PBEsol predicts that BaZrN2 [R-3m] has a bulk modulus K of 150 GPa. PET-MAD-S 1.6 (machine-learned potential) predicts that rhombohedral B₄AlP₃As₂ [No. 160] has a bulk modulus K of 122 GPa.